Simulation summary

| Compound | Space group | Method | K0 [GPa] |
|---|---|---|---|
| Li4SnO4 | Cmcm | MACE-MPA-0 (machine-learned potential) | 79 |
| Ta6Al7 | R-3m | PET-OMat-S (machine-learned potential) | 153 |
| PdZrSb2 | P4/nmm | PBEsol | 111 |
| Co3Ga4 | R-3m | PBEsol | 167 |
| Be2SnSiAs4 | I-4 | PBEsol | 74 |
| γ-MoC | P-6m2 | HSE06 | 393 |
| CoCu2Al3 | P3m1 | PBEsol | 129 |
| RuNi2Al3 | P4/mmm | PBEsol | 185 |
| AcZn2VN4 | I-42m | SevenNet-0 (machine-learned potential) | 121 |
| Ba3SrCa2Pd3Ag3 | C2 | PET-OMat-S (machine-learned potential) | 29 |
| Pt8PdAl2 | C2/m | PBEsol | 246 |
| Sc5CuSe6S2 | R3m | PET-MAD-S 1.6 (machine-learned potential) | 65 |